crystal & space group & system & method & remark & result & measured \\
\hline
Mo & Im-3m & (320) surface, unreconstructed, vicinal to (110) & r2SCAN+rVV10 on rescaled PBEsol geometries & not checked against measurements & surface energy 3.62 J m-2 & Mo (bcc, Im-3m): mean surface energy = 2.2 J/m² \\
the gas-phase reaction W(NtBu)2(NMe2)2 → W(NtBu)2H(NMe2) + MeN=CH2 & - & - & r2SCAN-D4//PBE0-D3(BJ) & not checked against measurements & ΔH(298 K) of reaction 163.9 kJ mol⁻¹ & - \\
gaseous SiPh(OMe)2 & - & name: dimethoxo(phenyl)silicon & binary-encounter-Bethe (BEB) theory on Hartree-Fock orbitals with an ωB97M-V threshold & not checked against measurements & maximum of the total ionization cross section σ$_{ion}$(E) for electron collisions 23.5 Å²; incident electron energy at maximum ionization cross section 78 eV & - \\
tetragonal (P42/nmc) ZrO2 with Y on 12.5% of the cation sites and compensating vacancies on 3.12% of the O sites, with the dopants clustered on neighbouring sites & - & stress-free, Zr28Y4O62 cell & HSE06 on r2SCAN+rVV10 geometries & not checked against measurements; the polar phase is strongly distorted & ΔE$_{HOMO}$ relative to the polar Pca2_1 phase, aligned at the anions 0.16 eV; ΔE$_C$ relative to the polar Pca21 phase (aligned at the anions) 0.08 eV & - \\
lone Mo adatom on the Ru-alloyed Ta(110) surface, with Ru in 25% of top-layer sites & - & - & r2SCAN+rVV10 & a lower site may have been missed; the added element's arrangement is assumed & energy change on swapping places with a surface atom -0.368 eV & - \\
Si & - & C$_\text{Si}$-S$_\text{Si}$ complex, charge +1, spin 1/2, about C3v symmetry, nucleus: S with 3 Si at 2.30 to 2.31 Å, part of the defect, 3.21 Å from the atom with the most spin & HSE06 & sensitive to the k-mesh & ³³S nuclear quadrupole coupling constant 23.9 MHz; electric field gradient asymmetry parameter 0.00; atomic spin population (Voronoi partitioning) 0.020 electrons; N$_s$↑ − N$_s$↓ in the atom's PAW sphere 0.005 electrons; local p-channel spin population (PAW-sphere projection) 0.008 electrons & - \\
GaSb & - & point defect S$_\text{Sb}$, with the pure elements as reservoirs & rev-vdW-DF2 with HSE06 band edges & an unsure finite-size correction; not checked against measurements & ΔH$_f$ (E$_F$ = E$_{VBM}$ + E$_g$/2) -0.18 eV; defect charge state q (E$_F$ at midgap) 1 e & - \\
gas-phase dissociation CF3CH=CHCF3 → CF3CHCH + CF3 & - & parent molecule: (E)-1,1,1,4,4,4-hexafluoro-2-butene & PBE0-D3(BJ)//ωB97X-D3(BJ) & not checked against measurements & bond strength (BDE, 0 K) 4.49 eV & - \\
gas-phase dissociative ionization e⁻ + Ga(EtCp) → Ga⁺ + EtCp + 2 e⁻ & - & - & CCSD(T)//ωB97X-D3(BJ) & not checked against measurements & thermodynamic threshold energy at 0 K 9.58 eV & - \\
free-standing (111) slab of polar orthorhombic (Pca21) ZrO$_2$ with 5 cation layers & - & polar axis c, with 1 × (O replaced by 2 F) on each face per 46 Å² cell & one-shot HSE06 on r2SCAN+rVV10 orbitals and geometries & not checked against measurements; it may have no barrier to the lower form; only metastable; the k-mesh can miss a band edge & bulk-based EA of the positively polarized surface 2.65 eV; depth of the bulk conduction band minimum below the vacuum level of the negative polar face 3.90 eV & - \\
bare α-Al$_2$O$_3$ (0001) substrate & - & surface O atom (bonded to 2 Al, and to Si of the adsorbate; 0.4 Å above the adsorbate-free surface's top heavy atom) beside reacted SiMe3(OMe) (split into C3H9OSi (on Al and O) and CH3 (on Al)), coverage 0.73 per nm² & PBEsol ΔSCF on r2SCAN+rVV10 geometries & its lab check passed, but had no case like this; other products may be lower & O 1s core-level binding energy (CLBE, from the surface's pre-adsorption vacuum level, aligned to one measured peak) 536.73 eV; binding energy offset of the oxygen 1s photoemission peak from the substrate's own peak 1.27 eV & - \\
amorphous InGaZnO$_4$ with a low mass density of 5.24 g cm⁻³ & - & O atom (bonded to 1 Ga and 2 Zn; 3.90 Å from the defect) at an O vacancy (charge +2; the missing O was bonded to 1 In and 3 Zn; nearest metals In at 2.2 Å, Zn at 2.3 Å, Zn at 2.4 Å, Zn at 2.5 Å and Ga at 3.6 Å) & LAK on r2SCAN geometries & such values missed their lab check; a learned potential made the glass; includes a lasting rearrangement of the glass & electric quadrupole coupling constant C_Q of the O-17 nucleus 3.90 MHz & - \\